Simulation summary

We ran HSE on BF4NaO4SSr (Pmmn, No. 59) and found that its calculated least direct gap is 7.14 eV, its density is 2.95 g/cm³ and its energy above competing phases is 41 meV/atom.
We ran r²SCAN on the (101) face of AgBaCaIO6 (Pc, No. 7) (remark: perhaps lowered by a distortion) and found that its surface energy is 0.68 J/m².
When the (001) face of Ca2S4Sn (Pbam, No. 55) is calculated with r²SCAN+rVV10, the surface energy is 0.67 J/m².
When the (112) surface of ScPtGa2 (Cmcm) is calculated with r²SCAN, the surface energy is 1.40 J/m².
We ran the study of a defect (r²SCAN+rVV10, against HSE06's band edges) on interstitial H in CuAu2TaTe4 (I222) and found that its defect's formation energy in mid-gap, under the growth that favours it is 1.41 eV.
We ran HSE on ZnSn(BO3)2 (R-3) and found that its calculated least direct gap is 5.53 eV and its calculated band gap with spin-orbit coupling is 5.13 eV.
We ran r²SCAN+rVV10 on the (11-20) surface of MoB2S4 (P3m1) and found that its surface energy is 1.68 J/m².
We ran r²SCAN+U on ZnMnTeO6 (P312) and found that its density is 5.92 g/cm³ and its energy above competing phases is -11 meV/atom.
We ran r²SCAN+rVV10 on Cs3Sc3Se4Te2 (P-3m1, No. 164) and found that its magnetic moment is 0.00 μB per atom.
We ran HSE on disodium disilicate (Aem2, No. 39) and found that its calculated band gap is 6.22 eV.
We ran r²SCAN on Hf7Ti2Tl6 (P-3c1) and found that its magnetic moment is 0.00 μB per atom.
We ran r²SCAN on Li2CaO2 (P63/mmc) and found that its calculated band gap is 4.79 eV.